DFT results

1. In2GeTe4 [P63/mmc]: r2SCAN+rVV10 formation enthalpy -0.21 eV/atom
2. sodium lithium gallium telluride NaLiGa₂Te₄ [I4̄, No. 82]: DD-RSH-CAM with spin-orbit coupling theoretical energy by which the lowest direct gap exceeds the band gap with the DD-RSH-CAM functional 0.02 eV
3. lanthanum nickel titanium nitride La₄NiTi₂N₇ [I4mm, No. 107]: r2SCAN meta-GGA (remark: the magnetic order is undecided) total magnetic moment per atom 0.00 Bohr magnetons per atom
4. La₂Pd₃Pb₅ intermetallic [Cmc2₁, No. 36]: r2SCAN meta-GGA V/N 25.0 Å³ per atom